Computed values

## Pd5Sn [C2/m]
HSE results
atomic volume: 15.6 Å^3/atom

## IrPtSi2 [Pmc21]
r²SCAN results
atomic volume: 14.6 Å^3/atom

## Ag2CdSnS4 [I-42m]
PET-MAD-S 1.6 (machine-learned potential) results
atomic volume: 24.6 Å^3/atom

## Al2AsSb [P-4m2]
HSE results
atomic volume: 26.0 Å^3/atom